Simulation summary

missing In atom near the interface of Al2O3 on In0.5Ga0.5As(001) terminated by cations, 9.3 Å into the In0.5Ga0.5As from interface 2, the lower cation-terminated (001) face of In0.5Ga0.5As against Al2O3, at a site bonded to 4 As by TASK (remark: one site in one model; a metastable level in HSE06; the defect moves or rebonds away from this site; the same calculation in HSE06 missed its lab check) → transition level above valence band of In0.5Ga0.5As (+3/+2) 0.13 eV, transition level above valence band of In0.5Ga0.5As (+1/-1) 0.18 eV